Crystal, Symmetry, Case, Functional, Remark, Result
orthorhombic germanium(II) telluride, "Pnma, no. 62", interstitial H (H(i)), "r2SCAN+rVV10, against HSE06's band edges", -, energy separation between the deepest defect level and the nearest band edge 0.08 eV; depth of the donor charge transition level from the CBM 0.08 eV; acceptor ionization energy ΔEA from the valence band edge 0.45 eV; defect formation energy of interstitial hydrogen in the +1 charge state for EF at the top of the valence band 0.95 eV
orthorhombic Ag2Nb2WO8F2, "Aem2, no. 39", -, r2SCAN+rVV10, -, theoretical density 6.81 g/cm3; E_coh per atom 5.80 eV atom⁻¹
monoclinic Ga2Cr(BO3)3, "C2/c, no. 15", -, HSE, -, formation enthalpy -2.30 eV atom⁻¹
tetragonal SrRu2Sb2, "I4/mmm, no. 139", -, r²SCAN, -, formation enthalpy -0.51 eV atom⁻¹
hexagonal Nd3Er4Pt3, "P63mc, no. 186", -, r²SCAN, -, bulk elastic modulus 60 GPa
orthorhombic ZnOsO4, "Cmmm, no. 65", -, r²SCAN, with most of the surface rearranged, ⟨γ⟩_Wulff 0.79 J/m2; area fraction of the dominant facet family in the Wulff shape 60 %; flatness of the minimum-surface-energy crystal shape 1.21; equilibrium crystal shape (ECS) elongation 1.23; sphericity Ψ of the equilibrium particle shape 0.88; E_f of a 5 nm nanoparticle -1.179 eV atom⁻¹
cubic Li5AlHF7, "P213, no. 198", -, HSE, -, calculated minimum direct band gap 7.80 eV
tetragonal Pb16PdZr3Ti12O48, "P4mm, no. 99", -, r2SCANh, -, calculated band gap in the presence of spin-orbit coupling 1.98 eV; theoretical density 7.96 g/cm3; E_compound − E_competing phases 30 meV/atom
rhombohedral Th2NS, "R-3m, no. 166", (10-17) facet, r²SCAN, -, surface energy 1.28 J/m2
trigonal calcium fluosilicate, "P-31c, no. 163", -, "r2SCAN+U, scaled to measurement", -, r2SCAN+U-derived photon energy of Mn(II) emission 2.42 eV
Hf4As8O27, P1, -, r²SCAN, -, atomic volume 18.0 Å3/atom
monoclinic Ti10O19, "C2/m, no. 12", -, GGA-PBEsol, -, shear modulus μ 66 GPa; E-modulus 177 GPa
trigonal YCu2ScSe4, "P3m1, no. 156", -, HSE, -, calculated band-gap energy 1.84 eV
orthorhombic Ba2InBi2F, "P212121, no. 19", (212) facet, r2SCAN+rVV10, may be polar, surface energy 0.62 J/m2
tetragonal ScPd2Al, "I4/mmm, no. 139", "(114) facet, slab: large", "BEEF-vdW, on RPBE's structures", -, E_ads(H) from BEEF-vdW -0.24 eV; ΔE_CO* (BEEF-vdW) -1.18 eV; BEEF-vdW adsorption energy difference E_ads(H) − E_ads(CO) 0.94 eV
trigonal MgMn2GaSiTe6, "P31c, no. 159", -, r²SCAN, -, largest atom-resolved magnetic moment 4.35 μ_B; saturation magnetic polarisation Js 0.34 T; magnitude of the spin polarisation of the Fermi-level density of states 100 %; FM stabilisation energy against the most favourable competing order 43 meV per magnetic atom
LiNbO3-type zinc metatitanate, -, -, "derived from the study of a defect (r2SCAN, against HSE06's band edges), and from the study of self-trapping (r2SCAN, with the carrier's self-interaction removed)", -, energy change on substituting a proton for a hole -1.54 eV
rhombohedral Sr2Ir5Ga2, "R-3m, no. 166", (11-26) facet, r²SCAN, -, surface energy 1.61 J/m2
Ni6RuZn, I41/amd, (001) surface, r²SCAN, -, surface energy 2.38 J/m2
CsGa3Zr3Te3, Immm, (001) surface, r2SCAN+rVV10, -, surface energy 0.32 J/m2
monoclinic Cu2HgSnSeS3, "Cm, no. 8", -, r2SCAN+rVV10, -, theoretical density 5.92 g/cm3; E_compound − E_competing phases 32 meV/atom; E_coh per atom 3.40 eV atom⁻¹; DOS(EF) 0.00 per eV per atom
monoclinic Sc2MoO6, "P2/c, no. 13", -, r²SCAN, -, theoretical density 4.81 g/cm3; E_compound − E_competing phases 27 meV/atom; E_coh per atom 6.50 eV atom⁻¹
Ba2Sc2(B2O5)(BO3)2, P-1, -, r²SCAN, -, calculated band-gap energy 4.82 eV
triclinic BiNb3O10, "P-1, no. 2", -, r²SCAN, -, formation enthalpy -2.34 eV atom⁻¹